DFT results

GGA-PBEsol gives the H_i defect in InP (charge +1) (remark: rough, as an atom is too loosely held to be harmonic) a stretching force constant between H and P (the nearest P) of 17.0 eV/Å², a stretching force constant between H and In (the nearest In) of 0.8 eV/Å² and a stretching force constant between H and In (the 2nd to 4th nearest In) of 0.1 eV/Å².